First-principles data

Within DFT (PBEsol), a neutral Hf vacancy in hafnium titanium nitride (Hf2TiN3) [P-3m1, no. 164] (supercell of 24 atoms) is found to have an average outward displacement of the defect's nearest neighbors of 0.073 Å and a largest displacement of a host atom of 0.121 Å.
A neutral O vacancy (site 4 of 6) in gallium aluminum oxide (GaAlO3) [P1, no. 1] (supercell of 30 atoms) was studied in DFT (PBEsol), where its average outward displacement of the defect's nearest neighbors equals -0.043 Å and its largest displacement of a host atom equals 0.129 Å.
Within DFT (PBEsol), a neutral Sb vacancy in GeSb2Te4 [R-3m] (28-atom cell) is found to have an average outward displacement of the defect's nearest neighbors of -0.166 Å and a largest displacement of a host atom of 0.239 Å.
A neutral P-on-Al antisite (next to 4 As) in Al4PAs3 [Pmm2] (32-atom cell) was studied in DFT (PBE), where its average outward displacement of the defect's nearest neighbors equals 0.060 Å and its largest displacement of a host atom equals 0.066 Å.
A neutral Ni vacancy (14-fold site) in nickel thallium aluminum nitride (Ni6TlAlN2) [P4/mmm, no. 123] (supercell of 40 atoms) was studied in DFT (PBEsol), where its average outward displacement of the defect's nearest neighbors equals -0.024 Å and its largest displacement of a host atom equals 0.049 Å.
Within DFT (LDA), a neutral As vacancy in AsGaInSb [P3m1, no. 156] (supercell of 36 atoms) is found to have an average outward displacement of the defect's nearest neighbors of -0.432 Å and a largest displacement of a host atom of 0.645 Å.
A neutral Ge-on-Sn antisite (site 1 of 2) in GeO8SiSn2 [Pmmm, no. 47] (supercell of 24 atoms) was studied in DFT (PBE), where its average outward displacement of the defect's nearest neighbors equals -0.094 Å and its largest displacement of a host atom equals 0.128 Å.
A neutral O vacancy (site 8 of 8) in zirconium titanium oxide (ZrTi3O8) [Pm, no. 6] (supercell of 24 atoms) was studied in DFT (r2SCAN), where its average outward displacement of the defect's nearest neighbors equals 0.012 Å and its largest displacement of a host atom equals 0.207 Å.
A neutral Ga vacancy (site 1 of 2) in 3R-GaSe (64-atom simulation cell, +2% equibiaxial strain parallel to (0001)) was studied in PBE+D3(BJ), where its average outward displacement of the defect's nearest neighbors equals -0.571 Å and its largest displacement of a host atom equals 1.207 Å.
Within DFT (PBEsol), a neutral Ti vacancy (site 1 of 2) in lithium indium titanium oxide (LiInTi2O6) [R3, no. 146] (supercell of 40 atoms) is found to have an average outward displacement of the defect's nearest neighbors of 0.318 Å and a largest displacement of a host atom of 0.467 Å.
Within DFT (PBE), a neutral P-on-In antisite in wurtzite InP [P63mc] (36-atom cell) is found to have an average outward displacement of the defect's nearest neighbors of -0.150 Å and a largest displacement of a host atom of 0.209 Å.
A neutral Te-on-Ge antisite in α-GeTe [R3m, no. 160] (32-atom simulation cell, -1.6% equibiaxial strain parallel to (0001)) was studied in DFT (PBEsol), where its average outward displacement of the defect's nearest neighbors equals 0.122 Å and its largest displacement of a host atom equals 0.200 Å.
A neutral N vacancy in barium nitride (Ba2N) [R-3m, no. 166] (supercell of 36 atoms) was studied in DFT (PBEsol), where its average outward displacement of the defect's nearest neighbors equals 0.152 Å and its largest displacement of a host atom equals 0.162 Å.
Within DFT (PBEsol), a neutral Hf vacancy in hafnium titanium niobium nitride (HfTiNbN3) [Imm2, no. 44] (supercell of 30 atoms) is found to have an average outward displacement of the defect's nearest neighbors of 0.045 Å and a largest displacement of a host atom of 0.193 Å.
A neutral Si vacancy in 3C-SiC [F-43m] (54-atom cell) was studied in DFT (LDA), where its average outward displacement of the defect's nearest neighbors equals 0.174 Å and its largest displacement of a host atom equals 0.174 Å.
A neutral Ge vacancy (next to 3 Ge and 1 Si) in CGe3Si2 [P3m1, no. 156] (supercell of 24 atoms) was studied in DFT (r2SCAN), where its average outward displacement of the defect's nearest neighbors equals -0.193 Å and its largest displacement of a host atom equals 0.232 Å.